Simulation summary

| crystal | symmetry | system | functional | result |
|---|---|---|---|---|
| NF₃ | P6₃mc | - | DFT-r2SCAN | ΔEf -0.53 eV atom⁻¹ |
| Ni₂Cu₅Al | P4/mmm | - | DFT-r2SCAN | ΔEf -0.15 eV atom⁻¹ |
| InNbO₂F | P4/mmm | (102) surface plane | DFT-r2SCAN | surface energy per unit area 0.16 J m⁻² |
| MgGa₂S₄ | R3̄m | - | DFT-r2SCAN | computed Kane energy parameter of the lowest vertical band-to-band transition 0.62 eV |